First-principles data

| compound | space group | case | theory | result |
|---|---|---|---|---|
| Zr2PdAuGa2 | P-6m2 | periodic 1/1 multilayer | LAK | cell volume per atom 19 Å^3/atom |
| LaPdGe2Si | I4mm | - | hybrid DFT (HSE06) | N(E) within ~0.4 eV of EF 0.228 states/eV per atom |